First-principles data

We ran DFT (PBE) on CdZn5O6 [P-4m2] (on the lattice of MgZn5O6) and found that its calculated Eg is 0.40 eV.
We ran r2SCAN meta-GGA on In₂Ga₃Al₃N₈ [Pm, No. 6] (Pm-type order, 43% pairs of dissimilar atoms) and found that its cell volume per atom is 12.0 Å3/atom.
We ran PET-OMAD-S+D3(BJ) (machine-learned potential) on In₃GaSe₃S [P3m1, No. 156] (biaxially strained by +1.6% in the (0001) plane) and found that its cell volume per atom is 25.9 Å3/atom.
When PdFeTe₂Se₂ [P2/m, No. 10] is calculated with DFT (PBEsol), the formation energy is -0.27 eV/atom.
We ran DFT (PBEsol) on PbSn₂C₃ [P3m1, No. 156] (uniaxial ε_[0001] = -3%, ε⊥ = 0) and found that its avg. NN distance rNN is 2.158 Å, its shortest Pb nearest-neighbour distance is 2.216 Å and its longest center-to-vertex distance in the Pb coordination polyhedron is 2.241 Å.
We ran LDA (VWN) on antimony trisulfide [C2/m, No. 12] and found that its calculated smallest direct gap is 0.749 eV. In the lab, Sb2S3 (Pnma) shows a smallest direct gap of 1.72 eV (single crystal, optical absorption).
When TeMoO6 [P4/n] (on the lattice of WMoO6) is calculated with DFT (PBEsol), the avg. NN distance rNN is 1.856 Å and the average Te-site bond length (5 nearest neighbors) is 1.897 Å.
When ScFeTa₂O₈ [Imm2, No. 44] is calculated with SevenNet-0 (machine-learned potential), the minimum optical phonon frequency ω_min at the Γ point (imaginary modes negative) is 100.5 cm-1.